Simulation summary

1. amorphous In-Zn oxide (In:Zn = 1:1), H atom (neighbours In at 1.88 Å (which has 4 O), In at 1.98 Å (5 O); nearest O at 2.46 and 2.53 Å) at interstitial H (charge -1; as H on metal; nearest metals In at 1.9 Å, In at 2.0 Å, In at 2.6 Å, In at 3.2 Å and In at 3.5 Å): HSE06 on r2SCAN geometries (remark: such values missed their lab check, which had only other elements; a learned potential made the glass; usually not the lowest form at this charge) nuclear quadrupole coupling constant C_Q of ²H 0.038 MHz, quadrupole asymmetry parameter η 0.60
2. gaseous Bi(OMe)2, name: dimethoxobismuth: G0W0@ωB97X-D3(BJ)//ωB97X-D3(BJ) (remark: not checked against measurements) vertical ionization energy from occupied level 7 (counted from the HOMO, degenerate levels as one) 13.2 eV, vertical ionization energy from occupied level 8 (counted from the HOMO, degenerate levels as one) 13.5 eV, vertical ionization energy from occupied level 9 (counted from the HOMO, degenerate levels as one) 14.6 eV, vertical ionization energy from occupied level 10 (counted from the HOMO, degenerate levels as one) 14.8 eV, vertical ionization energy from occupied level 11 (counted from the HOMO, degenerate levels as one) 15.4 eV, vertical ionization energy from occupied level 12 (counted from the HOMO, degenerate levels as one) 15.5 eV
3. β-Si3N4(0001) with 6.0 F and 6.0 NH per nm², etch step (*N)SiF3 + HF(g) + NH3(g) → *NH + NH3(g) + SiF4(g) (HF breaking the last Si-N back bond, with NH3 as the proton's relay; once the site has reacted with 2 HF), 1.50 nm² cell: HSE06-D3(BJ)//r2SCAN+rVV10 (remark: not checked against measurements) pre-reaction coadsorption energy of the two molecules (negative values indicate binding) -1.20 eV, ΔE_rxn with reactants and products at infinite separation -0.72 eV, ΔE_rxn from isolated reactants to adsorbed products (before desorption) -1.46 eV, energy required to desorb both gaseous products 0.74 eV
4. amorphous In-Zn oxide (In:Zn = 1:2), O atom (bonded to 2 In and 2 Zn at 1.99 to 2.20 Å), defect-free, quenched sample 5: HSE06 on r2SCAN geometries (remark: such values missed their lab check; a learned potential made the glass) nuclear quadrupole coupling constant C_Q of ¹⁷O -2.06 MHz
5. restructured bare (001) surface of monoclinic ZrO2 following exchange of 2.8 oxygen atoms per nm² for 2 F apiece, periodic surface cell, 1.07 nm² in area: r2SCAN+rVV10 (remark: from a provisional projection) average ICOHP of the F-Zr bonds for added F coordinated to 2 Zr -3.56 eV, avg. F-Zr bond order from ICOBI, added F on 2 Zr 0.39
6. ferroelectric lithium niobate [R3c, #161], Ag on the Li site: hybrid DFT (HSE06) (remark: a less sure level; a charge may not be stable) ZPL position for electron capture by a center of charge +1 3.37 eV, reorganisation energy λ for electron capture by a centre of charge +1 1.39 eV, mean phonon energy of the q → q − 1 electron-capture transition with q = +1 59 meV, Huang–Rhys factor (lower bound) for electron capture in the +1 charge state 23.4, classical barrier for nonradiative electron capture in the +1 charge state 0.70 eV, free-to-bound emission peak (radiative electron capture, initial q = +1) 1.98 eV
7. the reactant complex of the gas-phase oxidative addition Ru(CH2CHCHCH2)(CO)2 + HBr → RuH(CH2CHCHCH2)Br(CO)2, singlet: ωB97X-D3(BJ) entropy with respect to the infinitely separated reactants (298 K, 1 bar) -136.6 J/(mol K), sum of Hirshfeld charges on the atoms of the first reactant -0.18 e
8. t-phase HfO2 (space group P42/nmc) with 9.38 cation% Sc and 9.38 cation% P, stress-free, Hf26Sc3P3O64 SQS supercell, one configuration: DFT (r2SCAN) (remark: the same calculation in r2SCAN+rVV10 missed its lab check; the tetragonal cell is distorted, and is tetragonal only on average) E − E_Pca2_1 -123.1 meV per formula unit